Simulation summary

r2SCAN meta-GGA gives Ag5ZnGa in P4/mmm a worst-axis ρ0λ of 10.9 ×10⁻¹⁶ Ω m². r2SCAN meta-GGA predicts that Ta8Sn in I4/mmm has a nearest-neighbour spacing d(Ta–Ta) of 2.79 Å and a shortest Ta–Sn distance of 2.93 Å. r2SCAN meta-GGA gives PdAgAu2 in P4/mmm a G of 32.7 GPa, a Young's modulus E of 91.3 GPa, a Poisson ratio of 0.40, a D_calc of 15.1 g/cc, a bulk modulus −V(∂P/∂V) of 147 GPa and a universal anisotropy of 1.1. r2SCAN meta-GGA gives Ti2NbMo in F-43m a R at λ = 450 nm of 50 %, a R at λ = 550 nm of 54 %, a R at λ = 633 nm of 57 % and a R at λ = 650 nm of 57 %.